DFT results

PBEsol ΔSCF on r2SCAN+rVV10 geometries run on adsorbate-free Mo (110) facet, surface Mo atom (bonded to 10 Mo, and to Cl of the adsorbate; level with the adsorbate-free surface's top heavy atom; one of 7 alike) beside reacted NbCl5 (split into Cl2Nb (on Mo) and 3 × Cl (on Mo)), θ = 0.89 nm⁻² (remark: its lab check passed, but had no case like this; other products may be lower) finished: Mo 3d5/2 binding energy (referenced to the Fermi level, calibrated to one measured line) = 227.74 eV, binding energy offset of the molybdenum 3d5/2 photoemission peak from the substrate's own peak = -0.16 eV